First-principles data

SrI2 (Fm-3m) | DFT (r2SCAN) | shear modulus (Hill average): 6.97 GPa | Young's modulus (Hill average): 19.03 GPa | elastic constant C11: 52.25 GPa | elastic constant C12: 9.26 GPa | elastic constant C44: 2.49 GPa
AuBiCl4 (Cmmm) | DFT-LDA | calculated band gap: 0.74 eV
tetragonal copper zinc tin sulphide (Cu₂ZnSnS₄) (I-42m) | DFT (r2SCAN) | shear modulus (Hill average): 31.88 GPa | Young's modulus (Hill average): 84.10 GPa | elastic constant C11: 102.8 GPa | elastic constant C12: 66.34 GPa | elastic constant C13: 63.86 GPa
monoclinic PtPdF₈ (C2) | DFT (PBE) (remark: without LO-TO splitting) | highest zone-center phonon: 644 cm-1